SnSi$_{2}$O$_{6}$ (#5), +1.6% equibiaxial strain in (001), other strain components zero by GGA-PBEsol => electron effective mass 0.58 m_e
SnPbZr$_{2}$O$_{6}$ (#25) by GGA-PBEsol => electron effective mass 0.35 m_e
Al$_{7}$P$_{2}$As$_{5}$ (#160), +1% biaxial strain parallel to (0001) by DFT-LDA => electron effective mass 0.37 m_e
PbZnSiSe4 (I-4) by GGA-PBEsol => electron effective mass 0.71 m_e
cubic LaAlO3 (Pm-3m) by GGA-PBE => electron effective mass 0.58 m_e
MgZnCl$_{4}$ (#12), +2.4% biaxial strain parallel to (100) by PBE+D3(BJ) => electron effective mass 0.46 m_e
MgZn$_{3}$O$_{4}$ (#156) by DFT-LDA => electron effective mass 0.20 m_e
ZrTi$_{3}$O$_{8}$ (#8), -3% biaxial strain parallel to (010) by vdW-DF-C09 => electron effective mass 0.60 m_e